First-principles data

With r²SCAN, we obtain for Ca2SCl2 in P-3m1 a theoretical E_gap of 4.1 eV. Calculations on MgSr2H6 in P-3m1 with r2SCAN+rVV10 yield an energy required to liberate one H2 molecule of 0.98 eV per molecule. Calculations on Ga4GeSb2Se in I-42m with AFQMC on cohesion (with the RPA's size correction) yield an AFQMC cohesive energy of 3.267 eV/atom and a ratio of the correlation contribution to the total cohesive energy of 50 %. With r²SCAN, we obtain for the (110) surface plane of Fe5Ge in P4/mmm an E_vac − EF of 4.7 eV. With r²SCAN, we obtain for the (10-14) surface plane of InKO2 in R-3m an ionisation energy of 4.5 eV. Calculations on MnYSi in P4/nmm with r²SCAN yield a cell volume per atom of 19 A^3/atom. With r2SCAN+rVV10, we obtain for the (12-30) surface plane of BI3 (boron triiodide) in P63/m a surface formation energy of 0.1 J/m2. With HSE06, we obtain for Ca2P2S6 in P21/c a theoretical minimum direct band gap of 4.24 eV. With r²SCAN, we obtain for Fe3Ni12Ge in P4/mmm a cell volume per atom of 11 A^3/atom. Calculations on CuCrO4 (copper(II) chromate) in P-1 with r2SCAN+U yield a net magnetic moment μ of 0.0 μB per atom. Calculations on V2Y5O12 in P-1 with r2SCAN+U yield a volumetric mass density of 5.07 g/cm^3 and an energy relative to the most stable decomposition products of 10 meV per atom. Calculations on kagome Sn2Fe3 with r²SCAN yield a cell volume per atom of 16 A^3/atom. With r²SCAN, we obtain for the (10-12) surface of YCo3GeB in P6/mmm a surface formation energy of 2.1 J/m2. Calculations on GaSb (gallium antimonide) with derived from G₀W₀@HSE06 yield a G0W0 correction to the HSE06 band gap of 0.18 eV. Calculations on defect chalcopyrite CdGa2S4 in I-4 with r2SCAN+U yield a modulus of rigidity of 23 GPa and a Young modulus of 59 GPa. Calculations on Cd2MgS3 in Cmc21 with r²SCAN yield a net magnetic moment μ of 0.0 μB per atom. With r²SCAN, we obtain for KGa3 in I-4m2 a net magnetic moment μ of 0.0 μB per atom. Calculations on NaBaPS4 in P21/m with the RPA on formation and cohesion (on r2SCAN's orbitals) yield a cohesive energy in the random-phase approximation of 3.76 eV/atom and a RPA formation energy of -1.32 eV/atom. Calculations on C14H12N4S2F2 in P-1 with G₀W₀@r2SCAN yield a theoretical Eg,dir − Eg (G0W0, no excitonic effects) of 0.00 eV. Calculations on CoTeO4 in P21/c with HSE06 yield a cell volume per atom of 11 A^3/atom. Calculations on VMg4O5 in C2/m with HSE06 yield a cell volume per atom of 9 A^3/atom. Calculations on chalcopyrite ZnSnP2 in I-42d with r2SCAN+rVV10 yield a cell volume per atom of 22 A^3/atom. With HSE06, we obtain for CdAg2SiTe4 in I-42m a net magnetic moment μ of 0.0 μB per atom. With G0W0 with the Wannier-Mott model (from r2SCAN), we obtain for AlSiCN in P3m1 (remark: with the binding by the Wannier-Mott model) a lowest G₀W₀-BSE excitation energy at Q = 0 of 5.72 eV. Calculations on the (01-1) surface plane of WSrN3 in P1 with r²SCAN (remark: may be polar) yield a surface formation energy of 1.2 J/m2. With PBE0, we obtain for AlSiO3 in P-31m a cell volume per atom of 11 A^3/atom. With r²SCAN, we obtain for the (110) surface of MnFe7 in I4/mmm a surface formation energy of 2.1 J/m2. With r²SCAN, we obtain for Na3FeO3 in P21/c a net magnetic moment μ of 0.0 μB per atom. Calculations on RhMnAs in P-62m with r²SCAN yield a modulus of rigidity of 53 GPa and a Young modulus of 142 GPa. Calculations on ZnEu2Ge3 in P63/mmc with r²SCAN yield a modulus of rigidity of 36.3 GPa and a Young modulus of 89 GPa. With r²SCAN, we obtain for Ti3Tc2Al in P4/mmm a net magnetic moment μ of 0.0 μB per atom. Calculations on Fe4GdB in P6/mmm with r²SCAN yield a volumetric mass density of 8.18 g/cm^3, an energy relative to the most stable decomposition products of -7 meV per atom, a cohesive energy (E_coh) of 4.97 eV/atom and a Fermi-level density of states of 0.39 per eV per atom.